Calculated properties

r2SCAN predicts that Hf solute atom in the Σ9 (221)/[1-10] symmetric tilt GB of face-centred cubic Cu (area per solute atom of 0.77 nm²) (remark: not checked against measurements) has a free-surface segregation energy from a substitutional site in bulk Cu (negative if bound) (solute at its most stable site on either fracture surface) of -0.37 eV.
r2SCAN gives silicon segregated at the Cu(001)∥TiN(001) coincidence interface (0.83 nm² of interface per solute atom, surface cell ratio 13:9, relative rotation 33.7°, residual TiN strain 1.5% / 1.5%) (remark: not checked against measurements; an idealized interface, with no sites tried inside the TiN) a free-surface segregation energy from a substitutional site in bulk Cu (negative if bound) (solute on the TiN fracture surface) of 0.93 eV.
r2SCAN predicts that interfacial Mo in the Cu(111)/N-TaN(0001) coincidence interface (N-terminated TaN, WC structure type) (0.66 nm² of interface per solute atom, surface cell ratio 4:3, relative rotation 30°, residual TaN strain -0.6% / -0.6%) (remark: not checked against measurements; an idealized interface, with no sites tried inside the TaN; the two sides sheared, so it depends on the coverage; the fracture surfaces are metastable) has a free-surface segregation energy from a substitutional site in bulk Cu (negative if bound) (solute on the Cu fracture surface) of 0.03 eV.